| compound | case | theory | remark | result |
|---|---|---|---|---|
| aqueous cleavage of the Si-N bond of SiF-NH at a corner of the cage Si4(NH)6, whose other corners bear H (a cluster model of silicon nitride) by water | associative pathway in pure water, 3 extra explicit H2O | LC-ωPBE-D3(BJ)/SMD//B3LYP-D4 | this method missed its lab check; the change with temperature is unreliable; ωB97M-V's Si-N barriers are far below those from measured etch rates | log₁₀(k_TST/s⁻¹) per bond (pure H₂O, 80 °C) 1.2; log₁₀(k_TST/s⁻¹) per bond (pure H₂O, 160 °C) 1.7 |
| neutral Si–Ge bond hydrolysis in Si(OH)3–GeH3 (SiGe cluster model) in water | associative pathway in pure water, 3 extra explicit H2O | LC-ωPBE-D3(BJ)/SMD//B3LYP-D4 | this method missed its lab check; the change with temperature is unreliable; ωB97M-V's barriers for Ge and SiGe are far above those from measured etch rates | log₁₀(k_TST/s⁻¹) per bond (pure H₂O, 80 °C) -2.6; log₁₀(k_TST/s⁻¹) per bond (pure H₂O, 160 °C) -1.4 |
| the aqueous cleavage of the In-O bond of InF2(H2O)-OIn(OH)2(H2O) (a cluster model of In2O3) by F⁻ | 3 further explicit waters, etchant at 1 mol/L, a path on which the metal first binds the new group | r2SCAN-D4/SMD//B3LYP-D4 | this method missed its lab check; the change with temperature is unreliable; the metal has fewer neighbors than in many solids, so may react far more easily than its film; the metal may hold too few waters; ωB97M-V's barriers on metals are below measured ones; forms with a further bridge, which can be much lower, were left out | log10 of the reaction rate per bond in 1/s from the Eyring equation at 80 °C with 1 M etchant 5.1 |
| aqueous cleavage of the In-O bond of In(OH)2(H2O)-OSn(OH)3 (a cluster model of an oxide of In, Ga, Zn or Sn, such as IGZO or ITO) by HCl | 3 extra explicit H2O, [preassociated etchant] = 1 M, via initial coordination of the entering group to the metal | r2SCAN-D4/SMD//B3LYP-D4 | this method missed its lab check; the change with temperature is unreliable; the metal has fewer neighbors than in many solids, so may react far more easily than its film; the metal may hold too few waters; ωB97M-V's barriers on metals are below measured ones; forms with a further bridge, which can be much lower, were left out | log10 of the per-bond transition state theory rate in s⁻¹ at 80 °C with 1 M preformed etchant complex 6.7 |